HSE run on orthorhombic AlTeS (Cmcm), at 4.5 GPa finished: density of states within about 0.2 eV of the Fermi level = 0.028 states/eV per atom